Computed values

molecular N2 interstitial defect in amorphous InGaO (In/Ga = 1/5), site next to a void, relaxing at q = 0 to an N2 molecule with no N–metal bonds, Fermi level at the CBM, referenced to gas-phase N2
functional: DFT-HSE06
remark: a learned potential made the glass; not checked against measurements; without dispersion; one site in one model
formation energy (charge 0): 1.57 eV